Computed values

Calculations on Nb3Te4(10-10) [P6_3/m] on top of CuBSe2(101) [I-42d] with r2SCAN+rVV10 with HSE06 band edges (remark: this method failed a lab check: a barrier's change between two metals on one substrate) yield an n-type barrier height of 1.55 eV and a p-type barrier height of 0.799 eV.